DFT results

Crystal; Case; Theory; Remark; Zn 2p3/2 BE (vs. E_vac of the adsorbate-free surface, one-point calibration to experiment) [eV]
bare wurtzite ZnO(10-10); "surface Zn atom (bonded to 3 O, and to O of the adsorbate; 0.1 Å above the adsorbate-free surface's top heavy atom) beside intact adsorbed HCOOH, coverage 0.75 per nm²"; PBEsol ΔSCF on r²SCAN+rVV10 geometries; "its calibration, in a metal, may not carry over; at best metastable, as a reacted form is lower"; 1026.17